ordered ZrRhAs0.75P0.25 [P-43m, cubic] | DFT (LDA) | ΔH_mix relative to ZrRhAs (F-43m) and ZrRhP (F-43m) 3.006 meV/atom